Calculated properties

[DFT-LDA] ordered PtSe1.4Te0.6 (space group Cm, no. 8), 2D sheet, thickness of 2 layers: mean density of states in a window of roughly ±0.2 eV centred on E_F = 0.181 states/eV per atom
[r2SCAN+SOC] SrHfZr2N4 (space group R3m, no. 160), Pb on the Zr site (Pb_Zr) (site 2 of 2), 1 of 8 replaced (remark: doubtful): mean density of states in a window of roughly ±0.4 eV centred on E_F = 0.227 states/eV per atom
[HSE] W3B2 (space group P4/mbm): mean density of states in a window of roughly ±0.4 eV centred on E_F = 0.352 states/eV per atom
[rVV10] Sc2Bi2Sb2Te9 (space group Cm, no. 8), 2D sheet, 1L: IP = 5.30 eV
[rev-vdW-DF2] Heusler ZrNi2Ga (space group Fm-3m), (110) surface, 6.4 Å film (remark: doubtful: it includes the strain energy of another functional's geometry): surface formation energy = 1.78 J/m²
[optB88-vdW] 1T-TiTe2 (space group P-3m1): mean density of states in a window of roughly ±0.4 eV centred on E_F = 0.547 states/eV per atom
[HSE] BaCaRu2O8 (space group R-3, no. 148): theoretical largest eigenvalue gap in the neighborhood of the Fermi level = 2.417 eV, theoretical occupied-unoccupied gap = 2.417 eV, largest atomic spin magnetic moment = 0.953 μ_B
[PET-OMat-S (machine-learned potential)] MgCd2SSe2 (space group P3m1, no. 156): E_f = -0.74 eV/atom
[r²SCAN] Zn2HfSnO6 (space group P21/c): E_f = -2.32 eV/atom
[OFR2] TaWAu (space group P4/nmm, no. 129): theoretical band gap = 0.00 eV
[HSE] Ti8C4N3O (space group R-3m, no. 166), B on the C site (B_C) (site 1 of 2), 1 of 8 replaced: substitutional energy = 1.13 eV
[optB88-vdW] Nb12MoAl3 (space group Pmmm, no. 47), Hg on the Al site (Hg_Al) (site 1 of 2), 1 of 6 replaced (remark: doubtful: it includes the strain energy of another functional's geometry): substitutional energy = 1.12 eV
[r2SCAN+D3(BJ)] Sb2S3 (space group P-1, no. 2): average electron effective mass = 0.60 mₑ
[HSE] Ca3PBr3 (space group Pm-3m, no. 221), Cu on the Ca site (Cu_Ca), 16.7% Cu doping: theoretical largest eigenvalue gap in the neighborhood of the Fermi level = 2.435 eV, theoretical occupied-unoccupied gap = 0.000 eV, total magnetic moment per cell = 1 μ_B, largest atomic spin magnetic moment = 0.209 μ_B
[MACE-MPA-0+D3(BJ) (machine-learned potential)] InAsO4 (space group I41/amd, no. 141): Hill shear modulus = 49.01 GPa, Hill Young's modulus E_H = 131.1 GPa, single-crystal elastic constant C11 = 192.5 GPa, single-crystal elastic constant C12 = 59.49 GPa, single-crystal elastic constant C13 = 112.8 GPa, single-crystal elastic constant C33 = 337.4 GPa
[vdW-DF3-opt2] Sn7Ge4Si3 (space group Cm, no. 8), As on the Ge site (As_Ge) (next to 3 Ge and 1 Sn), 1 of 12 replaced (remark: doubtful: it includes the strain energy of another functional's geometry): substitutional energy = 0.28 eV
[HSE] SrPt4Ga2 (space group P42/mnm), (001) surface, 4.0 Å film: theoretical band gap = 0.00 eV
[MACE-MPA-0 (machine-learned potential)] Ba2Cu2Cd2S5 (space group C2/m, no. 12): wavenumber of the lowest-lying optical phonon at the Brillouin zone centre (negative if imaginary) = 39.47 cm⁻¹
[HSE] Cd3O2S (space group Cc, no. 9), (010)-oriented surface, thickness t = 17.0 Å: average nearest-neighbor distance = 2.222 angstrom, film thickness measured between the outermost atomic centers = 15.76 angstrom, minimum interatomic distance = 2.073 angstrom
[r2SCAN+rVV10] Pd6Ag5Bi (space group Cmmm): E_f = -0.13 eV/atom
[HSE] Ba2Y2TeSe3H2 (space group Fmmm): mean separation ⟨d⟩ between tellurium and its 2 closest neighbors = 2.975 angstrom
[BEEF-vdW] Fr3Bi (space group Fm-3m), (110) surface, 13.3 Å film (remark: doubtful): electron work function = 2.48 eV
[HISS] YWO4 (space group C2/c, no. 15), (010)-oriented surface, thickness t = 10.9 Å (remark: doubtful): theoretical band gap = 0.50 eV
[PBEsol+DMFT] NiBiAsO5 (space group P-1, no. 2): maximum PM-phase persistent d-shell moment = 1.884 μ_B, instantaneous d-shell moment (maximum over sites) = 1.916 μ_B
[HSE] Mg2AgGaSe4 (space group I-42m), (100) surface, 11.9 Å film: theoretical band gap = 1.90 eV
[WC] MgSnCoF6 (space group P312, no. 149): largest atomic spin magnetic moment = 2.599 μ_B
[r²SCAN] SrCaSi (space group F-43m, no. 216), (110)-oriented surface, thickness t = 12.9 Å: surface formation energy = 0.70 J/m²
[r²SCAN] CoNi2CuAl4 (space group R-3m, no. 166), neutral missing Cu atom (V_Cu), supercell size: 32 atoms: mean density of states in a window of roughly ±0.4 eV centred on E_F = 0.354 states/eV per atom
[HSE] HfVSn2O8 (space group Immm): average volume per atom = 11.6 A^3/atom
[PET-OMAD-S (machine-learned potential)] TiTaW4 (space group Cmmm, no. 65), (100)-oriented surface, thickness t = 4.5 Å: surface formation energy = 2.98 J/m²
[HSEsol] Ir3Ga2Al (space group P4/mmm), (110) surface, 8.5 Å film (remark: doubtful: it includes the strain energy of another functional's geometry): surface formation energy = 1.88 J/m²
[GGA-PBEsol] Ru2RhCoAl4 (space group R3m, no. 160), Fe on the Ru site (Fe_Ru) (8-fold site), 1 of 8 replaced: substitutional energy = 0.75 eV